Calculated properties

[PBE+D3(BJ)] Mo2Se3Te [P3m1], -1.5% biaxial strain in the (0001) plane: lowest optical phonon at the zone centre (negative if imaginary) = 31.31 cm⁻¹
[r2SCAN+D4] CdZn3Se2Te2 [Pm], at 0.5 GPa: calculated smallest direct gap = 1.182 eV